With PBEsol, we obtain for cubic perovskite CsGeBr3 a cell volume per atom of 32.7 Å³/atom.

Calculations on TiMo5 [P4/mmm] (+1% uniaxial strain along [100]) with PBE yield a cell volume per atom of 15.9 Å³/atom.